Calculated properties

gaseous TiF4(py), name: tetrafluoro(pyridine)titanium
functional: ωB97M-V//ωB97X-D3(BJ)
proportion of Ti 3d character in the extra electron's orbital at the fragmented anion geometry: 73 %
proportion of F 2p character in the extra electron's orbital at the fragmented anion geometry: 14 %
proportion of the fragmented anion's extra-electron orbital not accounted for by shells occupied in the isolated atoms: 10 %
RMS orbital radius r_rms of the additional electron in the fragmented negative ion: 1.1 Å

the aqueous conversion of [In(C8H5O4)(OH)(H2O)4]⁺ (octahedral, singlet, ligand bound by 1 carboxyl O, protonated at carboxyl O) to [In(C8H4O4)(H2O)5]⁺ (pentagonal bipyramidal, singlet, ligand bound by 2 carboxyl O), balanced by liquid water; ligand, in any protonation state: phthalate
functional: r²SCAN-D4/SMD//B3LYP-D4 with no outer waters
remark: not checked against measurements
standard Gibbs energy difference (products − reactants) at 25 °C: 5.5 kJ/mol